Computed values

Formula  Symmetry  Case  Theory  Remark  W–S nearest-neighbour bond length for charge +1 [angstrom]  W off-site displacement, q = +1 [angstrom]
zincblende ZnS  F$\bar{4}$3m  tungsten incorporated on the zinc sublattice (W$_\text{Zn}$)  r2SCAN  this charge state isn't settled  2.32  0.03